Formula & Symmetry & Theory & Remark & ΔE_f [eV atom⁻¹] \\
\hline
Fe₄Ir₃Ni & I4/mmm, No. 139 & SevenNet-l3i5 (machine-learned potential) & not the ground state; doubtful: it relaxed to a cell whose proportions differ from the given one's by over 8% & 0.0 \\
V₂Cr₂C₃ & C2/m, No. 12 & TM & doubtful: it includes the strain energy of another functional's geometry & -0.4 \\
HfSb & P63/mmc & BEEF-vdW & doubtful: it includes the strain energy of another functional's geometry & -0.4 \\
MoWIr₄Ga₂ & P4/mmm, No. 123 & PET-OMat-S (machine-learned potential) & - & -0.4 \\